Simulation summary

Formula & System & Functional & Remark & Core-level C 1s binding-energy shift (relative to C bonded to 3 C and Pt in gaseous Pt(MeCp)Me3) [eV] \\
\hline
bare Si(100) p(2×2) surface with tilted dimers & C atom (in C6H7; bonded to 3 C, and to Si of the surface) of reacted Pt(MeCp)Me3 (split into C8H13Pt (on Si) and CH3 (on Si)), surface coverage 0.85 nm⁻² & HSE06 ΔSCF on r2SCAN+rVV10 geometries & not checked against measurements; other products may be lower & -0.75 \\